Calculated properties

bare Pt(111) slab, surface Pt atom (bonded to 9 Pt, and to N of the adsorbate; 0.2 Å above the adsorbate-free surface's top heavy atom) beside intact adsorbed pyridine, coverage 0.94 per nm² by r²SCAN+rVV10 -> minimum Pt–Pt bond length 2.75 Å, longest Pt–Pt bond 2.91 Å, d(Pt–N_ads) 2.13 Å
gas-phase dissociative electron attachment e⁻ + Pt(CO)2(NCMe) → Pt(CO)(NCMe)⁻ (rearranged) + CO, NCMe: acetonitrile by PBE0-D3(BJ)//ωB97X-D3(BJ) (remark: not checked against measurements) -> Eth (thermochemical, 0 K) 0.23 eV
c-BP, point defect Pt(B) by HSE06 hybrid DFT (remark: spin-orbit coupling matters here, and is left out; less sure for a partly filled d or f shell) -> (+1/0) thermodynamic transition level above the valence band edge 0.78 eV, (+1/0) thermodynamic transition level below the conduction band edge 1.18 eV, (0/-1) thermodynamic transition level above the valence band edge 1.56 eV, (0/-1) thermodynamic transition level below the conduction band edge 0.40 eV
amorphous SiO2 with 4.1 OH per nm², band of the torsion of OH bonded to Si (mixed with the motion of the slab's own bonds; skeletal bend at Si bonded to four O; one mode per cell) at the reacting site before the step O-H* + (O)2Hf(C5H5)(NMe2)* → (O)3Hf(C5H5)* + HNMe2 (earlier: HfCp(NMe2)3 binds at O-H and loses NMe2 as HNMe2, then the grafted group loses NMe2 as HNMe2 to another O-H), 1.5 nm² cell by r²SCAN+rVV10 (remark: such values missed their lab check in r2SCAN+rVV10; one small patch, and a learned potential made the glass; less sure, as it couples to atoms that were held) -> harmonic vibrational wavenumber ν̃ 767 cm-1